Computed values

crystal & symmetry & functional & result \\
\hline
Ge2Pd & Fm-3m, #225 & r2SCAN meta-GGA & formation energy from the elements -0.13 eV/atom \\
NY2 & R-3m, #166 & rev-vdW-DF2 & total magnetic moment per atom 0.00 μ_B/atom \\